Simulation summary

## Ta3Ru2Al in P4/mmm
PET-OMat-S (machine-learned potential) results
C44: 90.72 GPa
Poisson's ratio νH in the Hill approximation: 0.314
longitudinal wave velocity of the polycrystalline aggregate: 4.769 km/s
shear sound speed (polycrystalline): 2.485 km/s
θD from the mean sound velocity: 325.6 K

## Nowotny–Juza LiZnAs
DFT-PBEsol results
longitudinal wave velocity of the polycrystalline aggregate: 4.975 km/s
shear sound speed (polycrystalline): 3.023 km/s
θD from the mean sound velocity: 387.0 K